First-principles data

1. C [Fd-3m], interstitial W: HSE (remark: a lower state may be missing; not converged with the cell's size; this method missed its lab check on levels) photoluminescence linewidth at 300 K for recombination of a conduction-band electron with the defect in charge state +1 0.50 eV
2. GaAl7N8 [Cm], W on Al's site, an ordered alloy, on the 4b site with 4 N neighbours at a mean 1.89 Å: HSE photoluminescence linewidth at 300 K for recombination of a conduction-band electron with the defect in charge state +2 0.64 eV
3. 4H-silicon carbide [P63mc, no. 186], I incorporated on the C sublattice, 2b site, CN = 4 (Si), d_avg = 1.88 Å: DD-RSH-CAM emission bandwidth at 300 K for hole capture by a center of charge +2 0.43 eV
4. ZnInGaO4 [R3m], N on O's site, on the 3a site with 3 Ga neighbours at a mean 1.91 Å: DD-RSH-CAM (remark: this method missed its lab check on levels) emission bandwidth at 300 K for hole capture by a center of charge -1 0.65 eV
5. β-silicon nitride, Ba incorporated on the Si sublattice: DD-RSH-CAM (remark: a charge may not be stable) photoluminescence linewidth at 300 K for recombination of a conduction-band electron with the defect in charge state -1 0.76 eV
6. α-germanium selenide [Pnma, no. 62], Sn incorporated on the Se sublattice: DD-RSH-CAM (remark: a charge may not be stable) emission bandwidth at 300 K for hole capture by a center of charge -1 0.23 eV
7. wurtzite aluminum nitride [P63mc, no. 186], Pd in an interstitial position: DD-RSH-CAM (remark: a lower state may be missing; this method missed its lab check on levels) photoluminescence linewidth at 300 K for recombination of a conduction-band electron with the defect in charge state +1 0.67 eV
8. zincblende gallium phosphide, As in an interstitial position: HSE (remark: a lower state may be missing; this method missed its lab check on levels) emission bandwidth at 300 K for hole capture by a center of charge -1 0.27 eV
9. polar orthorhombic zirconia, N incorporated on the O sublattice, site 4a, local environment Zr: 3, O: 1, mean bond length at the site 2.23 Å: DD-RSH-CAM (remark: a charge may not be stable; this method missed its lab check on levels) photoluminescence linewidth at 300 K for recombination of a conduction-band electron with the defect in charge state 0 0.71 eV
10. tetragonal PbTiO3 [P4mm], interstitial Ru: DD-RSH-CAM (remark: a lower state may be missing; this method missed its lab check on levels) photoluminescence linewidth at 300 K for recombination of a conduction-band electron with the defect in charge state +2 0.46 eV
11. rutile titanium dioxide [P42/mnm, no. 136], Na in an interstitial position: HSE (remark: a lower state may be missing; this method missed its lab check on levels) emission bandwidth at 300 K for hole capture by a center of charge 0 0.64 eV
12. MgO [Fm-3m], interstitial Mn: DD-RSH-CAM (remark: a lower state may be missing; this method missed its lab check on levels) emission bandwidth at 300 K for hole capture by a center of charge +1 0.76 eV